We ran HSE06 on a neutral scandium vacancy in scandium rhodium aluminum boride Sc2Rh5AlB2 in #127 (periodic cell with 40 atoms) and found that its calculated E_LUMO − E_HOMO is 0.000 eV.